YPdZn4 (space group R3m); r²SCAN; volume: 17 Å³/atom
orthorhombic MnAlF5 (space group Immm), +1.6% (100) biaxial strain; PBEsol; largest spin moment on one atom: 4.313 μB; energy relative to the unstrained cell: 4.341 meV/atom; mean in-plane stress, positive in tension: 3.452 GPa [measured: unstrained MnAlF5 (phase not stated): ordered moment 4.05 μB (for Mn, 1.2 K)]